Simulation summary

* Cu2Al3 (P-3m1, trigonal), V_Cu-V_Al divacancy: RPBE (remark: not checked against measurements; its lowest form is 2 × Cu vacancy plus Cu on Al's site) E_bind (> 0 is attractive) for 2 × Cu vacancy and Cu on Al's site 0.20 eV
* tungsten substituting for molybdenum next to one hydrogen adatom in free-standing monolayer 2H-MoSe2: HSE06 (remark: the same atoms are lower as another defect; not checked against measurements) E_bind (> 0 is attractive) for neutral defects 0.00 eV
* Ir on Pt's site beside a vacancy of Se in free-standing monolayer 1T-PtSe2: rev-vdW-DF2 (remark: depends on the cell's size; not checked against measurements) E_bind (> 0 is attractive) for neutral defects 0.22 eV
* Cu3Al (Pmmn), Cu-Al divacancy, with the a axis shorter than b: RPBE (remark: not checked against measurements; its lowest form is 2 × Cu vacancy plus Cu on Al's site) E_bind (> 0 is attractive) for 2 × Cu vacancy and Cu on Al's site 0.05 eV